formula  space group  system  method  result
O12 V6 W1  R-3  -  PBEsol  net magnetic moment 0.63 μB/atom
C2 Ga1 Zn1 Zr4  P-6m2  -  AM05  calculated band gap 0.00 eV
Al1 As1 Ga6 Sb6  Imm2  -1% uniaxial strain along [100]  r2SCAN  lowest optical phonon at the zone centre (negative if imaginary) 40.65 cm⁻¹
Hg1 Sc2 Se2 Te2  C2  on the lattice of HgGa2Se2Te2  DD-r2SCANH  calculated smallest direct gap 2.296 eV
9R-BaRuO3  R-3m  +0.8% uniaxial strain along [0001]  r2SCAN  calculated band gap 0.00 eV
In3As2Sb  P3m1  -  r2SCAN  lowest optical phonon at the zone centre (negative if imaginary) 34.69 cm⁻¹; mean lattice thermal conductivity at 300 K 12.73 W/(m K); lattice thermal conductivity across the c axis at 300 K 13.05 W/(m K); lattice thermal conductivity along the c axis at 300 K 12.10 W/(m K); mean lattice thermal conductivity at 300 K with a single isotope of each element 12.78 W/(m K)
Au2 V3  I4/mmm  -  r2SCAN  lattice constant a 3.071 Å; lattice constant c 15.74 Å; density 12.23 g/cm³; mean distance to the nearest neighbour 2.616 Å
Ge3 Lu4 S4 Si1  I-42m  -  optB86b-vdW  density of states within about 0.4 eV of the Fermi level 0.304 states/eV per atom